First-principles data

When interstitial C at a Σ17 61.9° (1 5̄ 5)/(7̄ 1̄ 1) asymmetric GB in bcc Mo (site ranked 41 of 64 from the most stable by a learned potential, 0.71 solute atoms per nm²) is calculated with GGA-PBEsol (remark: not checked against measurements; may depend on the cell's size), the segregation energy from its most stable site in bulk Mo (negative if bound) is -0.69 eV.